Computed values

an O vacancy near the interface of amorphous HfO2 on amorphous Al2O3, 5.1 Å into the amorphous Al2O3 from interface 2, at a site bonded to 3 Al / TASK (remark: one site in one model; a metastable level in HSE06; not converged with the cell's size; a lower structure may be missing; the same calculation in HSE06 missed its lab check) / thermodynamic transition level ε(+2/+1) relative to the valence band maximum of amorphous HfO2: 3.54 eV
interstitial hydrogen near the interface between amorphous HfO2 and the underlying amorphous SiO2, 3.8 Å into the amorphous HfO2 from interface 1, bonded to 1 O at charge +1, bonded to 3 Hf at charge -1 / TASK (remark: one site in one model; a metastable level in HSE06; the same calculation in HSE06 missed its lab check) / thermodynamic transition level ε(0/-1) relative to the valence band maximum of amorphous HfO2: 1.12 eV